Calculated properties

[hybrid DFT (HSE06)] a-Ge-Se-Te-Sb (27 at.% Se, 25 at.% Te and 12 at.% Sb, balance Ge) (remark: a learned potential made the glass): calculated band gap Eg excluding band-tail states = 1.465 eV
[r²SCAN+D3] a-Te-S-Sb-Si (21.3 at.% S, 16 at.% Sb and 8 at.% Si, balance Te) (remark: a learned potential made the glass): calculated band gap Eg excluding band-tail states = 1.089 eV
[hybrid DFT (HSE06)] amorphous Ge34Si14Sb9Se43 (remark: a learned potential made the glass): calculated band gap Eg excluding band-tail states = 1.846 eV
[hybrid DFT (HSE06)] amorphous Ge21Sb17Se62 (remark: a learned potential made the glass): calculated band gap Eg excluding band-tail states = 2.173 eV
[r²SCAN+D3] a-Se-As-Sb-S (38 at.% As, 9 at.% Sb and 7.4 at.% S, balance Se) (remark: a learned potential made the glass): calculated band gap Eg excluding band-tail states = 1.648 eV
[hybrid DFT (HSE06)] a-Te-As-Ge (34 at.% As and 15 at.% Ge, balance Te) (remark: a learned potential made the glass): calculated band gap Eg excluding band-tail states = 1.401 eV
[hybrid DFT (HSE06)] a-Te-Se-Ge-Sb (12.4 at.% Se, 9 at.% Ge and 8 at.% Sb, balance Te) (remark: a learned potential made the glass): calculated band gap Eg excluding band-tail states = 1.363 eV
[hybrid DFT (HSE06)] a-S-Se-Ge-Si (30.6 at.% Se, 26 at.% Ge and 6 at.% Si, balance S) (remark: a learned potential made the glass): calculated band gap Eg excluding band-tail states = 2.721 eV
[hybrid DFT (HSE06)] a-Te-Ge-Se-Sb (19 at.% Ge, 9.1 at.% Se and 5 at.% Sb, balance Te) (remark: a learned potential made the glass): calculated band gap Eg excluding band-tail states = 1.302 eV
[hybrid DFT (HSE06)] amorphous Ge22Si5Se73 (remark: a learned potential made the glass): calculated band gap Eg excluding band-tail states = 2.405 eV
[r²SCAN+D3] a-S-Ge-Sb (25 at.% Ge and 23 at.% Sb, balance S) (remark: a learned potential made the glass): calculated band gap Eg excluding band-tail states = 1.727 eV
[r²SCAN+D3] a-Se-Ge-Ga-Si (22 at.% Ge, 13 at.% Ga and 9 at.% Si, balance Se) (remark: a learned potential made the glass): calculated band gap Eg excluding band-tail states = 1.871 eV
[r²SCAN+D3] amorphous Ge13Si10Se77 (remark: a learned potential made the glass): calculated band gap Eg excluding band-tail states = 1.844 eV
[r²SCAN+D3] a-Te-Ge-Sb (22 at.% Ge and 15 at.% Sb, balance Te) (remark: a learned potential made the glass): calculated band gap Eg excluding band-tail states = 0.951 eV
[hybrid DFT (HSE06)] a-Te-As (44 at.% As, balance Te) (remark: a learned potential made the glass): calculated band gap Eg excluding band-tail states = 1.301 eV
[hybrid DFT (HSE06)] amorphous As40Sb20Te28Se12 (remark: a learned potential made the glass): calculated band gap Eg excluding band-tail states = 1.439 eV
[hybrid DFT (HSE06)] a-Se-S-Ge-Sb (28.2 at.% S, 27 at.% Ge and 13 at.% Sb, balance Se) (remark: a learned potential made the glass): calculated band gap Eg excluding band-tail states = 2.238 eV
[hybrid DFT (HSE06)] a-Se-S-Ge-Si-Sb (24.2 at.% S, 15 at.% Ge, 14 at.% Si and 9 at.% Sb, balance Se) (remark: a learned potential made the glass): calculated band gap Eg excluding band-tail states = 2.601 eV